Task: estimate the GGA-PBEsol result for orthorhombic TiGaSi (Cmcm) (+1.2% biaxial strain in the (001) plane).
Answer: V/N 14.9 Å^3/atom